Relaxed structures from a DFT study of SiMe2(NMe2)2 adsorbed on fluorinated rutile SnO2(110), with 4.7 terminal F and 4.7 bridging F per nm²

They can include metastable forms and reference structures, such as a clean host or a free molecule. Learned potentials proposed many of the starting structures, and made any amorphous part.

A slab (C6F24H18N2O84SiSn48), relaxed in r2SCAN+rVV10 with the first 78 atoms held:
183
Lattice="11.7086 0 0 4.0184 10.9974 0 0 0 35" pbc="T T F"
F 2.622 1.834 5.001
F 5.241 3.667 5.001
F 7.865 5.499 5.001
F 10.487 7.33 5.001
F 13.108 9.16 5.001
F 4.019 10.996 5
F 7.162 0.92 5.77
F 9.783 2.751 5.77
F 12.404 4.586 5.769
F 3.317 6.419 5.77
F 5.939 8.251 5.77
F 8.559 10.085 5.769
Sn 11.705 0.003 6.897
Sn 2.618 1.837 6.897
Sn 5.239 3.67 6.898
Sn 7.86 5.502 6.898
Sn 10.481 7.336 6.897
Sn 13.102 9.168 6.897
O 9.626 0.186 7.003
O 4.697 1.655 7.011
O 12.247 2.019 7.004
O 7.318 3.487 7.01
O 3.159 3.853 7.006
O 9.939 5.321 7.011
O 5.781 5.686 7.006
O 12.559 7.154 7.012
O 8.402 7.519 7.005
O 3.473 8.987 7.01
O 11.023 9.352 7.005
O 6.094 10.82 7.011
Sn 5.851 0.004 7.1
Sn 8.472 1.837 7.101
Sn 11.093 3.67 7.098
Sn 13.714 5.503 7.1
Sn 4.627 7.336 7.1
Sn 7.248 9.169 7.099
O 7.161 0.921 8.353
O 9.782 2.755 8.352
O 12.402 4.587 8.352
O 3.316 6.42 8.352
O 5.937 8.254 8.352
O 8.558 10.087 8.352
O 11.704 0.006 8.982
O 2.617 1.838 8.983
O 5.239 3.671 8.984
O 7.86 5.503 8.984
O 10.481 7.336 8.983
O 13.102 9.17 8.983
Sn 1.308 0.92 10.277
Sn 3.929 2.753 10.277
Sn 6.55 4.586 10.278
Sn 9.171 6.419 10.278
Sn 11.792 8.252 10.277
Sn 14.413 10.085 10.277
O 9.217 0.771 10.363
Sn 7.162 0.921 10.416
O 5.106 1.071 10.364
O 11.839 2.604 10.364
Sn 9.783 2.753 10.415
O 7.727 2.903 10.363
O 2.751 4.437 10.364
Sn 12.404 4.586 10.414
O 10.348 4.736 10.364
O 5.373 6.27 10.362
Sn 3.317 6.42 10.415
O 12.969 6.569 10.362
O 7.994 8.103 10.363
Sn 5.938 8.252 10.415
O 3.882 8.402 10.363
O 10.614 9.936 10.362
Sn 8.559 10.085 10.415
O 6.503 10.235 10.362
O 11.706 0.004 11.594
O 2.618 1.837 11.595
O 5.239 3.671 11.595
O 7.86 5.504 11.595
O 10.482 7.336 11.595
O 13.102 9.169 11.594
O 7.163 0.919 12.465
O 9.785 2.75 12.464
O 12.406 4.585 12.464
O 3.316 6.42 12.464
O 5.937 8.254 12.464
O 8.559 10.086 12.464
Sn 11.706 0.003 13.622
Sn 2.621 1.838 13.624
Sn 5.242 3.671 13.628
Sn 7.861 5.502 13.63
Sn 10.48 7.334 13.628
Sn 13.101 9.166 13.624
O 9.65 0.151 13.711
O 4.677 1.689 13.709
O 12.273 1.985 13.711
O 7.297 3.52 13.709
O 3.186 3.82 13.71
O 9.916 5.352 13.709
O 5.806 5.652 13.709
O 12.536 7.184 13.709
O 8.425 7.484 13.709
O 3.449 9.019 13.71
O 11.045 9.316 13.709
O 6.072 10.853 13.711
Sn 5.852 0.003 13.777
Sn 8.473 1.835 13.774
Sn 11.095 3.669 13.773
Sn 13.715 5.502 13.776
Sn 4.627 7.335 13.774
Sn 7.249 9.169 13.774
O 7.164 0.919 15.089
O 9.784 2.753 15.087
O 12.405 4.584 15.089
O 3.318 6.419 15.089
O 5.939 8.251 15.086
O 8.559 10.084 15.089
O 11.707 0.002 15.7
O 2.628 1.841 15.703
O 5.247 3.673 15.711
O 7.861 5.501 15.715
O 10.475 7.329 15.711
O 13.095 9.161 15.703
Sn 1.313 0.922 16.925
Sn 3.937 2.757 16.946
Sn 11.786 8.245 16.946
Sn 14.41 10.08 16.925
Sn 6.553 4.586 16.959
Sn 9.17 6.416 16.959
O 9.244 0.733 17.086
O 5.088 1.103 17.094
O 11.865 2.566 17.087
O 7.709 2.933 17.103
O 2.779 4.405 17.093
O 10.326 4.763 17.103
O 5.397 6.239 17.103
O 12.944 6.597 17.093
O 8.014 8.069 17.103
O 3.858 8.436 17.085
O 10.636 9.899 17.094
O 6.479 10.269 17.085
Sn 7.164 0.917 17.164
Sn 9.785 2.751 17.158
Sn 12.407 4.584 17.164
Sn 3.316 6.418 17.163
Sn 5.939 8.251 17.157
Sn 8.56 10.085 17.164
F 11.707 0.001 18.293
F 2.624 1.837 18.292
F 5.241 3.669 18.305
F 7.862 5.501 18.31
F 10.483 7.334 18.305
F 13.101 9.163 18.292
F 7.194 0.896 19.082
F 9.819 2.701 19.079
F 12.417 4.548 19.081
F 3.306 6.452 19.081
F 5.903 8.302 19.078
F 8.532 10.105 19.081
H 9.808 0.33 19.94
H 12.048 1.902 19.945
H 3.683 9.1 19.949
H 5.913 10.664 19.941
H 3.071 0.702 20.745
H 1.731 2.635 20.738
H 14.005 8.36 20.744
H 12.654 10.285 20.743
C 2.205 0.058 20.919
C 0.822 2.055 20.919
C 14.909 8.945 20.924
C 13.515 10.935 20.918
H 9.18 0.79 21.516
H 11.847 2.648 21.522
H 3.888 8.357 21.529
H 6.534 10.202 21.518
N 1.15 0.804 21.571
N 14.574 10.196 21.573
Si 11.705 0.005 22.617
H 10.295 2.025 23.072
H 5.422 8.985 23.093
C 10.826 1.268 23.648
C 4.892 9.748 23.661
H 10.099 0.771 24.294
H 11.545 1.783 24.289
H 4.172 9.242 24.307
H 5.619 10.251 24.302

A slab (C6F24H18N2O84SiSn48), relaxed in r2SCAN+rVV10 with the first 78 atoms held:
183
Lattice="11.7086 0 0 4.0184 10.9974 0 0 0 35" pbc="T T F"
F 2.622 1.834 5.001
F 5.241 3.667 5.001
F 7.865 5.499 5.001
F 10.487 7.33 5.001
F 13.108 9.16 5.001
F 4.019 10.996 5
F 7.162 0.92 5.77
F 9.783 2.751 5.77
F 12.404 4.586 5.769
F 3.317 6.419 5.77
F 5.939 8.251 5.77
F 8.559 10.085 5.769
Sn 11.705 0.003 6.897
Sn 2.618 1.837 6.897
Sn 5.239 3.67 6.898
Sn 7.86 5.502 6.898
Sn 10.481 7.336 6.897
Sn 13.102 9.168 6.897
O 9.626 0.186 7.003
O 4.697 1.655 7.011
O 12.247 2.019 7.004
O 7.318 3.487 7.01
O 3.159 3.853 7.006
O 9.939 5.321 7.011
O 5.781 5.686 7.006
O 12.559 7.154 7.012
O 8.402 7.519 7.005
O 3.473 8.987 7.01
O 11.023 9.352 7.005
O 6.094 10.82 7.011
Sn 5.851 0.004 7.1
Sn 8.472 1.837 7.101
Sn 11.093 3.67 7.098
Sn 13.714 5.503 7.1
Sn 4.627 7.336 7.1
Sn 7.248 9.169 7.099
O 7.161 0.921 8.353
O 9.782 2.755 8.352
O 12.402 4.587 8.352
O 3.316 6.42 8.352
O 5.937 8.254 8.352
O 8.558 10.087 8.352
O 11.704 0.006 8.982
O 2.617 1.838 8.983
O 5.239 3.671 8.984
O 7.86 5.503 8.984
O 10.481 7.336 8.983
O 13.102 9.17 8.983
Sn 1.308 0.92 10.277
Sn 3.929 2.753 10.277
Sn 6.55 4.586 10.278
Sn 9.171 6.419 10.278
Sn 11.792 8.252 10.277
Sn 14.413 10.085 10.277
O 9.217 0.771 10.363
Sn 7.162 0.921 10.416
O 5.106 1.071 10.364
O 11.839 2.604 10.364
Sn 9.783 2.753 10.415
O 7.727 2.903 10.363
O 2.751 4.437 10.364
Sn 12.404 4.586 10.414
O 10.348 4.736 10.364
O 5.373 6.27 10.362
Sn 3.317 6.42 10.415
O 12.969 6.569 10.362
O 7.994 8.103 10.363
Sn 5.938 8.252 10.415
O 3.882 8.402 10.363
O 10.614 9.936 10.362
Sn 8.559 10.085 10.415
O 6.503 10.235 10.362
O 11.706 0.004 11.594
O 2.618 1.837 11.595
O 5.239 3.671 11.595
O 7.86 5.504 11.595
O 10.482 7.336 11.595
O 13.102 9.169 11.594
O 7.16 0.921 12.464
O 9.781 2.755 12.463
O 12.404 4.588 12.463
O 3.318 6.419 12.464
O 5.939 8.251 12.464
O 8.559 10.085 12.464
Sn 11.705 0.005 13.629
Sn 2.616 1.837 13.628
Sn 5.237 3.67 13.625
Sn 7.86 5.504 13.623
Sn 10.483 7.338 13.625
Sn 13.104 9.171 13.628
O 9.65 0.156 13.708
O 4.671 1.688 13.708
O 12.269 1.987 13.708
O 7.293 3.522 13.707
O 3.181 3.819 13.709
O 9.916 5.356 13.707
O 5.804 5.652 13.711
O 12.539 7.189 13.707
O 8.427 7.486 13.711
O 3.45 9.021 13.707
O 11.048 9.32 13.709
O 6.07 10.853 13.708
Sn 5.85 0.005 13.777
Sn 8.471 1.838 13.772
Sn 11.094 3.672 13.771
Sn 13.715 5.504 13.776
Sn 4.627 7.337 13.775
Sn 7.248 9.169 13.776
O 7.162 0.924 15.087
O 9.782 2.756 15.083
O 12.402 4.588 15.088
O 3.315 6.422 15.089
O 5.935 8.255 15.087
O 8.557 10.088 15.089
O 11.704 0.005 15.713
O 2.61 1.834 15.71
O 5.231 3.665 15.702
O 7.862 5.5 15.699
O 10.492 7.339 15.702
O 13.11 9.172 15.71
Sn 3.922 2.75 16.945
Sn 6.545 4.585 16.927
Sn 9.173 6.425 16.928
Sn 11.798 8.258 16.947
Sn 1.305 0.919 16.957
Sn 14.415 10.087 16.958
O 9.242 0.745 17.098
O 5.08 1.102 17.092
O 11.855 2.573 17.101
O 7.701 2.94 17.086
O 2.77 4.403 17.089
O 10.324 4.774 17.088
O 5.396 6.235 17.08
O 12.948 6.604 17.099
O 8.018 8.069 17.073
O 3.862 8.434 17.104
O 10.642 9.908 17.084
O 6.478 10.265 17.102
Sn 7.16 0.921 17.161
Sn 9.781 2.757 17.152
Sn 12.405 4.588 17.163
Sn 3.317 6.419 17.164
Sn 5.94 8.252 17.162
Sn 8.56 10.084 17.166
F 11.703 0.008 18.309
F 2.615 1.84 18.303
F 5.234 3.67 18.291
F 7.858 5.505 18.286
F 10.479 7.349 18.288
F 13.102 9.173 18.303
F 7.161 0.951 19.078
F 9.74 2.808 19.077
F 12.379 4.589 19.082
F 3.347 6.391 19.081
F 5.978 8.194 19.079
F 8.574 10.055 19.079
H 9.947 5.226 19.837
H 7.431 3.449 19.928
H 6.11 5.817 19.908
H 9.14 6.659 20.542
C 9.884 5.881 20.712
H 4.88 4.901 20.77
H 10.869 6.351 20.822
H 6.06 2.83 20.852
C 7.008 3.367 20.939
C 5.799 5.477 20.907
H 10.439 3.304 21.231
H 7.708 2.764 21.519
N 6.808 4.665 21.544
H 5.58 6.369 21.488
N 9.568 5.102 21.891
C 10.479 3.994 22.083
H 11.507 4.37 22.134
H 7.632 7.667 22.093
Si 8.016 5.269 22.657
H 10.251 3.456 23.001
C 7.663 7.057 22.998
H 6.704 7.17 23.507
H 8.437 7.463 23.652
H 8.047 3.154 23.974
C 7.999 4.222 24.19
H 7.074 4.404 24.741
H 8.835 4.475 24.847

A slab (C6F24H18N2O84SiSn48), relaxed in r2SCAN+rVV10 with the first 78 atoms held:
183
Lattice="11.7086 0 0 4.0184 10.9974 0 0 0 35" pbc="T T F"
F 2.622 1.834 5.001
F 5.241 3.667 5.001
F 7.865 5.499 5.001
F 10.487 7.33 5.001
F 13.108 9.16 5.001
F 4.019 10.996 5
F 7.162 0.92 5.77
F 9.783 2.751 5.77
F 12.404 4.586 5.769
F 3.317 6.419 5.77
F 5.939 8.251 5.77
F 8.559 10.085 5.769
Sn 11.705 0.003 6.897
Sn 2.618 1.837 6.897
Sn 5.239 3.67 6.898
Sn 7.86 5.502 6.898
Sn 10.481 7.336 6.897
Sn 13.102 9.168 6.897
O 9.626 0.186 7.003
O 4.697 1.655 7.011
O 12.247 2.019 7.004
O 7.318 3.487 7.01
O 3.159 3.853 7.006
O 9.939 5.321 7.011
O 5.781 5.686 7.006
O 12.559 7.154 7.012
O 8.402 7.519 7.005
O 3.473 8.987 7.01
O 11.023 9.352 7.005
O 6.094 10.82 7.011
Sn 5.851 0.004 7.1
Sn 8.472 1.837 7.101
Sn 11.093 3.67 7.098
Sn 13.714 5.503 7.1
Sn 4.627 7.336 7.1
Sn 7.248 9.169 7.099
O 7.161 0.921 8.353
O 9.782 2.755 8.352
O 12.402 4.587 8.352
O 3.316 6.42 8.352
O 5.937 8.254 8.352
O 8.558 10.087 8.352
O 11.704 0.006 8.982
O 2.617 1.838 8.983
O 5.239 3.671 8.984
O 7.86 5.503 8.984
O 10.481 7.336 8.983
O 13.102 9.17 8.983
Sn 1.308 0.92 10.277
Sn 3.929 2.753 10.277
Sn 6.55 4.586 10.278
Sn 9.171 6.419 10.278
Sn 11.792 8.252 10.277
Sn 14.413 10.085 10.277
O 9.217 0.771 10.363
Sn 7.162 0.921 10.416
O 5.106 1.071 10.364
O 11.839 2.604 10.364
Sn 9.783 2.753 10.415
O 7.727 2.903 10.363
O 2.751 4.437 10.364
Sn 12.404 4.586 10.414
O 10.348 4.736 10.364
O 5.373 6.27 10.362
Sn 3.317 6.42 10.415
O 12.969 6.569 10.362
O 7.994 8.103 10.363
Sn 5.938 8.252 10.415
O 3.882 8.402 10.363
O 10.614 9.936 10.362
Sn 8.559 10.085 10.415
O 6.503 10.235 10.362
O 11.706 0.004 11.594
O 2.618 1.837 11.595
O 5.239 3.671 11.595
O 7.86 5.504 11.595
O 10.482 7.336 11.595
O 13.102 9.169 11.594
O 7.16 0.923 12.464
O 9.781 2.755 12.464
O 12.403 4.586 12.463
O 3.318 6.418 12.463
O 5.939 8.253 12.463
O 8.558 10.087 12.464
Sn 11.704 0.004 13.628
Sn 2.616 1.836 13.625
Sn 5.239 3.671 13.623
Sn 7.862 5.505 13.625
Sn 10.483 7.338 13.628
Sn 13.102 9.169 13.629
O 9.649 0.153 13.707
O 4.672 1.689 13.711
O 12.269 1.986 13.707
O 7.295 3.523 13.711
O 3.183 3.819 13.707
O 9.918 5.356 13.709
O 5.806 5.653 13.708
O 12.539 7.187 13.708
O 8.428 7.487 13.708
O 3.449 9.019 13.708
O 11.048 9.319 13.708
O 6.069 10.852 13.709
Sn 5.851 0.005 13.776
Sn 8.472 1.838 13.775
Sn 11.093 3.67 13.776
Sn 13.714 5.502 13.772
Sn 4.628 7.336 13.772
Sn 7.249 9.17 13.776
O 7.164 0.919 15.087
O 9.784 2.753 15.089
O 12.405 4.587 15.088
O 3.317 6.419 15.083
O 5.937 8.251 15.086
O 8.56 10.084 15.089
O 11.697 0.003 15.71
O 2.607 1.836 15.702
O 5.236 3.675 15.699
O 7.867 5.511 15.702
O 10.489 7.341 15.71
O 13.102 9.17 15.713
Sn 1.301 0.917 16.946
Sn 3.925 2.75 16.928
Sn 6.553 4.59 16.927
Sn 9.177 6.426 16.945
Sn 11.794 8.256 16.958
Sn 14.41 10.085 16.958
O 9.236 0.741 17.104
O 5.08 1.106 17.073
O 11.859 2.572 17.099
O 7.702 2.941 17.08
O 2.775 4.402 17.088
O 10.328 4.772 17.09
O 5.397 6.236 17.085
O 12.952 6.603 17.101
O 8.018 8.073 17.091
O 3.857 8.43 17.098
O 10.638 9.907 17.102
O 6.475 10.265 17.084
Sn 7.159 0.923 17.162
Sn 9.781 2.756 17.164
Sn 12.402 4.587 17.163
Sn 3.318 6.419 17.152
Sn 5.939 8.254 17.161
Sn 8.557 10.088 17.166
F 11.704 0.003 18.303
F 2.619 1.826 18.288
F 5.24 3.671 18.286
F 7.864 5.507 18.291
F 10.483 7.335 18.304
F 13.104 9.168 18.309
F 7.12 0.982 19.079
F 9.752 2.783 19.081
F 12.427 4.585 19.082
F 3.359 6.367 19.077
F 5.938 8.224 19.078
F 8.543 10.118 19.079
H 3.15 3.954 19.838
H 7.01 3.366 19.896
H 5.67 5.729 19.936
H 3.955 2.513 20.529
C 3.216 3.294 20.709
H 2.23 2.828 20.823
H 8.234 4.282 20.765
C 7.318 3.7 20.896
C 6.099 5.804 20.945
H 7.045 6.344 20.856
H 2.68 5.871 21.245
H 7.542 2.805 21.471
N 6.305 4.502 21.54
H 5.401 6.401 21.533
N 3.545 4.064 21.89
H 5.489 1.496 22.04
C 2.643 5.177 22.094
H 13.321 4.807 22.151
Si 5.1 3.882 22.647
C 5.45 2.089 22.955
H 2.881 5.709 23.013
H 6.407 1.967 23.469
H 4.673 1.668 23.596
H 5.083 5.976 23.997
C 5.125 4.904 24.196
H 6.05 4.708 24.742
H 4.288 4.647 24.85

A slab (C6F24H18N2O84SiSn48, net moment 2 μB), relaxed in r2SCAN+rVV10 with the first 78 atoms held:
183
Lattice="11.7086 0 0 4.0184 10.9974 0 0 0 35" pbc="T T F"
F 2.622 1.834 5.001
F 5.241 3.667 5.001
F 7.865 5.499 5.001
F 10.487 7.33 5.001
F 13.108 9.16 5.001
F 4.019 10.996 5
F 7.162 0.92 5.77
F 9.783 2.751 5.77
F 12.404 4.586 5.769
F 3.317 6.419 5.77
F 5.939 8.251 5.77
F 8.559 10.085 5.769
Sn 11.705 0.003 6.897
Sn 2.618 1.837 6.897
Sn 5.239 3.67 6.898
Sn 7.86 5.502 6.898
Sn 10.481 7.336 6.897
Sn 13.102 9.168 6.897
O 9.626 0.186 7.003
O 4.697 1.655 7.011
O 12.247 2.019 7.004
O 7.318 3.487 7.01
O 3.159 3.853 7.006
O 9.939 5.321 7.011
O 5.781 5.686 7.006
O 12.559 7.154 7.012
O 8.402 7.519 7.005
O 3.473 8.987 7.01
O 11.023 9.352 7.005
O 6.094 10.82 7.011
Sn 5.851 0.004 7.1
Sn 8.472 1.837 7.101
Sn 11.093 3.67 7.098
Sn 13.714 5.503 7.1
Sn 4.627 7.336 7.1
Sn 7.248 9.169 7.099
O 7.161 0.921 8.353
O 9.782 2.755 8.352
O 12.402 4.587 8.352
O 3.316 6.42 8.352
O 5.937 8.254 8.352
O 8.558 10.087 8.352
O 11.704 0.006 8.982
O 2.617 1.838 8.983
O 5.239 3.671 8.984
O 7.86 5.503 8.984
O 10.481 7.336 8.983
O 13.102 9.17 8.983
Sn 1.308 0.92 10.277
Sn 3.929 2.753 10.277
Sn 6.55 4.586 10.278
Sn 9.171 6.419 10.278
Sn 11.792 8.252 10.277
Sn 14.413 10.085 10.277
O 9.217 0.771 10.363
Sn 7.162 0.921 10.416
O 5.106 1.071 10.364
O 11.839 2.604 10.364
Sn 9.783 2.753 10.415
O 7.727 2.903 10.363
O 2.751 4.437 10.364
Sn 12.404 4.586 10.414
O 10.348 4.736 10.364
O 5.373 6.27 10.362
Sn 3.317 6.42 10.415
O 12.969 6.569 10.362
O 7.994 8.103 10.363
Sn 5.938 8.252 10.415
O 3.882 8.402 10.363
O 10.614 9.936 10.362
Sn 8.559 10.085 10.415
O 6.503 10.235 10.362
O 11.706 0.004 11.594
O 2.618 1.837 11.595
O 5.239 3.671 11.595
O 7.86 5.504 11.595
O 10.482 7.336 11.595
O 13.102 9.169 11.594
O 7.162 0.919 12.467
O 9.785 2.75 12.466
O 12.406 4.586 12.466
O 3.315 6.421 12.466
O 5.936 8.256 12.466
O 8.559 10.087 12.466
Sn 11.706 0.004 13.619
Sn 2.622 1.84 13.623
Sn 5.242 3.672 13.628
Sn 7.86 5.503 13.63
Sn 10.479 7.334 13.628
Sn 13.099 9.166 13.622
O 9.649 0.151 13.717
O 4.677 1.69 13.714
O 12.273 1.986 13.718
O 7.297 3.521 13.714
O 3.186 3.821 13.715
O 9.915 5.352 13.714
O 5.806 5.654 13.715
O 12.535 7.185 13.714
O 8.424 7.485 13.715
O 3.448 9.02 13.717
O 11.044 9.316 13.714
O 6.072 10.855 13.717
Sn 5.851 0.004 13.778
Sn 8.472 1.836 13.775
Sn 11.095 3.67 13.774
Sn 13.715 5.503 13.778
Sn 4.626 7.336 13.775
Sn 7.249 9.17 13.775
O 7.163 0.92 15.096
O 9.783 2.754 15.091
O 12.404 4.585 15.096
O 3.317 6.421 15.096
O 5.938 8.252 15.091
O 8.558 10.085 15.096
O 11.706 0.004 15.7
O 2.631 1.846 15.705
O 5.248 3.676 15.716
O 7.861 5.503 15.721
O 10.473 7.33 15.716
O 13.09 9.16 15.705
Sn 1.314 0.925 16.917
Sn 3.938 2.76 16.949
Sn 11.783 8.246 16.949
Sn 14.408 10.081 16.917
Sn 6.553 4.588 16.964
Sn 9.168 6.417 16.964
O 9.245 0.734 17.097
O 5.088 1.106 17.11
O 11.865 2.566 17.097
O 7.709 2.934 17.119
O 2.779 4.408 17.109
O 10.326 4.764 17.119
O 5.395 6.242 17.119
O 12.942 6.598 17.11
O 8.012 8.072 17.119
O 3.857 8.44 17.097
O 10.633 9.9 17.11
O 6.476 10.272 17.097
Sn 7.163 0.918 17.169
Sn 9.783 2.753 17.158
Sn 12.406 4.585 17.169
Sn 3.315 6.421 17.169
Sn 5.938 8.252 17.158
Sn 8.558 10.087 17.169
F 11.706 0.004 18.298
F 2.619 1.838 18.299
F 5.24 3.671 18.316
F 7.861 5.503 18.321
F 10.481 7.335 18.316
F 13.102 9.168 18.299
F 7.204 0.888 19.093
F 9.828 2.689 19.086
F 12.42 4.536 19.092
F 3.302 6.469 19.092
F 5.894 8.315 19.086
F 8.518 10.116 19.092
H 9.872 0.402 19.913
H 11.962 1.863 19.912
H 3.758 9.136 19.909
H 5.857 10.603 19.909
H 3.017 0.69 20.641
H 1.67 2.605 20.648
H 14.044 8.401 20.641
H 12.707 10.323 20.649
C 2.174 0.032 20.861
C 0.767 2.031 20.866
C 14.951 8.967 20.861
C 13.555 10.974 20.866
N 1.12 0.784 21.519
H 9.204 0.804 21.488
H 11.813 2.629 21.488
H 3.9 8.362 21.48
H 6.535 10.204 21.481
N 14.606 10.214 21.519
Si 4.022 10.993 22.617
H 10.304 2.009 23.084
H 5.432 8.975 23.055
C 4.905 9.73 23.638
C 10.835 1.25 23.655
H 10.11 0.748 24.299
H 11.556 1.759 24.299
H 4.189 9.214 24.282
H 5.635 10.225 24.282

A slab (C6F24H18N2O84SiSn48, net moment 1.9 μB), relaxed in r2SCAN+rVV10 with the first 78 atoms held:
183
Lattice="11.7086 0 0 4.0184 10.9974 0 0 0 35" pbc="T T F"
F 2.622 1.834 5.001
F 5.241 3.667 5.001
F 7.865 5.499 5.001
F 10.487 7.33 5.001
F 13.108 9.16 5.001
F 4.019 10.996 5
F 7.162 0.92 5.77
F 9.783 2.751 5.77
F 12.404 4.586 5.769
F 3.317 6.419 5.77
F 5.939 8.251 5.77
F 8.559 10.085 5.769
Sn 11.705 0.003 6.897
Sn 2.618 1.837 6.897
Sn 5.239 3.67 6.898
Sn 7.86 5.502 6.898
Sn 10.481 7.336 6.897
Sn 13.102 9.168 6.897
O 9.626 0.186 7.003
O 4.697 1.655 7.011
O 12.247 2.019 7.004
O 7.318 3.487 7.01
O 3.159 3.853 7.006
O 9.939 5.321 7.011
O 5.781 5.686 7.006
O 12.559 7.154 7.012
O 8.402 7.519 7.005
O 3.473 8.987 7.01
O 11.023 9.352 7.005
O 6.094 10.82 7.011
Sn 5.851 0.004 7.1
Sn 8.472 1.837 7.101
Sn 11.093 3.67 7.098
Sn 13.714 5.503 7.1
Sn 4.627 7.336 7.1
Sn 7.248 9.169 7.099
O 7.161 0.921 8.353
O 9.782 2.755 8.352
O 12.402 4.587 8.352
O 3.316 6.42 8.352
O 5.937 8.254 8.352
O 8.558 10.087 8.352
O 11.704 0.006 8.982
O 2.617 1.838 8.983
O 5.239 3.671 8.984
O 7.86 5.503 8.984
O 10.481 7.336 8.983
O 13.102 9.17 8.983
Sn 1.308 0.92 10.277
Sn 3.929 2.753 10.277
Sn 6.55 4.586 10.278
Sn 9.171 6.419 10.278
Sn 11.792 8.252 10.277
Sn 14.413 10.085 10.277
O 9.217 0.771 10.363
Sn 7.162 0.921 10.416
O 5.106 1.071 10.364
O 11.839 2.604 10.364
Sn 9.783 2.753 10.415
O 7.727 2.903 10.363
O 2.751 4.437 10.364
Sn 12.404 4.586 10.414
O 10.348 4.736 10.364
O 5.373 6.27 10.362
Sn 3.317 6.42 10.415
O 12.969 6.569 10.362
O 7.994 8.103 10.363
Sn 5.938 8.252 10.415
O 3.882 8.402 10.363
O 10.614 9.936 10.362
Sn 8.559 10.085 10.415
O 6.503 10.235 10.362
O 11.706 0.004 11.594
O 2.618 1.837 11.595
O 5.239 3.671 11.595
O 7.86 5.504 11.595
O 10.482 7.336 11.595
O 13.102 9.169 11.594
O 7.16 0.921 12.466
O 9.781 2.756 12.464
O 12.405 4.588 12.465
O 3.318 6.418 12.466
O 5.941 8.249 12.466
O 8.56 10.084 12.466
Sn 11.706 0.004 13.629
Sn 2.616 1.835 13.628
Sn 5.236 3.668 13.623
Sn 7.861 5.503 13.62
Sn 10.485 7.338 13.624
Sn 13.105 9.17 13.627
O 9.651 0.155 13.713
O 4.671 1.686 13.713
O 12.269 1.986 13.713
O 7.293 3.521 13.714
O 3.181 3.817 13.714
O 9.918 5.355 13.713
O 5.805 5.65 13.718
O 12.541 7.188 13.713
O 8.429 7.485 13.717
O 3.452 9.02 13.712
O 11.05 9.319 13.715
O 6.07 10.851 13.713
Sn 5.85 0.003 13.778
Sn 8.471 1.837 13.772
Sn 11.095 3.672 13.772
Sn 13.716 5.503 13.778
Sn 4.628 7.335 13.776
Sn 7.249 9.168 13.777
O 7.163 0.922 15.092
O 9.784 2.755 15.087
O 12.403 4.586 15.095
O 3.317 6.42 15.095
O 5.936 8.254 15.093
O 8.558 10.086 15.095
O 11.706 0.003 15.719
O 2.609 1.832 15.715
O 5.228 3.661 15.704
O 7.866 5.5 15.699
O 10.497 7.338 15.705
O 13.114 9.171 15.715
Sn 3.922 2.745 16.947
Sn 6.546 4.582 16.916
Sn 9.176 6.424 16.924
Sn 11.802 8.258 16.948
Sn 1.306 0.917 16.962
Sn 14.418 10.085 16.963
O 9.243 0.744 17.116
O 5.081 1.099 17.105
O 11.855 2.571 17.119
O 7.702 2.938 17.092
O 2.772 4.4 17.106
O 10.324 4.773 17.1
O 5.4 6.231 17.091
O 12.952 6.602 17.114
O 8.02 8.066 17.084
O 3.865 8.431 17.122
O 10.645 9.907 17.098
O 6.48 10.261 17.118
Sn 7.161 0.92 17.165
Sn 9.781 2.755 17.151
Sn 12.406 4.586 17.168
Sn 3.32 6.416 17.169
Sn 5.942 8.249 17.165
Sn 8.562 10.081 17.171
F 11.705 0.005 18.32
F 2.617 1.838 18.313
F 5.242 3.666 18.297
F 7.86 5.495 18.293
F 10.481 7.348 18.294
F 13.104 9.171 18.312
F 7.156 0.965 19.087
F 9.722 2.824 19.083
F 12.367 4.592 19.093
F 3.362 6.378 19.091
F 5.993 8.177 19.089
F 8.578 10.044 19.088
H 9.955 5.28 19.8
H 6.182 5.922 19.881
H 7.47 3.394 19.954
H 4.925 4.88 20.54
H 9.183 6.732 20.513
C 9.888 5.919 20.685
H 6.027 2.84 20.802
C 5.79 5.488 20.809
H 10.888 6.34 20.84
C 6.983 3.35 20.935
H 10.245 3.282 21.129
H 5.472 6.321 21.431
N 6.774 4.673 21.49
H 7.627 2.754 21.581
N 9.506 5.122 21.834
H 7.535 7.686 21.897
C 10.342 3.947 21.995
H 11.391 4.259 22.034
Si 7.964 5.339 22.608
C 7.612 7.14 22.839
H 10.09 3.412 22.908
H 6.673 7.279 23.379
H 8.407 7.598 23.431
H 7.944 3.276 24
C 7.918 4.352 24.175
H 6.997 4.576 24.717
H 8.76 4.612 24.822
